GaAlN2 [Pna21] | r²SCAN | largest principal effective mass of holes: 2.54 m0 | vertical energy spacing from the valence band edge to the next band below: 0.06 eV | smallest splitting between the lowest and next conduction bands near the conduction band minimum: 2.18 eV | minimum VB1–VB2 splitting over states near the VBM: 0.00 eV
LiSr2CuSb2 [P-6m2, No. 187] | r2SCAN+rVV10 | largest principal effective mass of holes: 0.781 m0 | vertical energy spacing from the valence band edge to the next band below: 0.00 eV | electron DOS effective mass m*_DOS (limited): 1.24 m0
rock salt ScN | r2SCAN+rVV10 | largest principal effective mass of holes: 0.42 m0 | vertical energy spacing from the valence band edge to the next band below: 0.00 eV | smallest splitting between the lowest and next conduction bands near the conduction band minimum: 4.73 eV | minimum VB1–VB2 splitting over states near the VBM: 0.00 eV | electron DOS effective mass m*_DOS (limited): 0.73 m0
CsCr2NS2 [Pmm2, No. 25] | r2SCAN+rVV10 | largest principal effective mass of holes: 13.8 m0 | vertical energy spacing from the valence band edge to the next band below: 0.82 eV | smallest splitting between the lowest and next conduction bands near the conduction band minimum: 0.42 eV | minimum VB1–VB2 splitting over states near the VBM: 0.51 eV
CdSb2S3I2 [C2/m] | r2SCAN+D4 (remark: or more) | largest principal effective mass of holes: 50 m0
Cu2MoSe4 [I-42m, No. 121] | r²SCAN | largest principal effective mass of holes: 6.54 m0 | vertical energy spacing from the valence band edge to the next band below: 0.02 eV | smallest splitting between the lowest and next conduction bands near the conduction band minimum: 0.00 eV | minimum VB1–VB2 splitting over states near the VBM: 0.00 eV | averaged effective mass of the heavier carrier type (electron or hole): 1.98 m0
CuI [P4/nmm, No. 129] | r²SCAN | largest principal effective mass of holes: 1.16 m0 | vertical energy spacing from the valence band edge to the next band below: 0.00 eV | smallest splitting between the lowest and next conduction bands near the conduction band minimum: 1.40 eV | minimum VB1–VB2 splitting over states near the VBM: 0.00 eV | r2SCAN mean in-plane electron effective mass m_e*: 0.24 m0; vs lab value: CuI (γ, F-43m): hole mass 1.4 m_e
Ba2BiPaO6 [P21/c, No. 14] | a calculation of effective masses (r2SCAN on HSE06's structure, without spin-orbit coupling) | largest principal effective mass of holes: 1.20 m0 | vertical energy spacing from the valence band edge to the next band below: 0.01 eV | smallest splitting between the lowest and next conduction bands near the conduction band minimum: 0.00 eV | minimum VB1–VB2 splitting over states near the VBM: 0.00 eV | energy of the lowest opposite-spin conduction state above the conduction band minimum: 0.00 eV | energy separation between the VBM and the opposite-spin valence band edge: 0.00 eV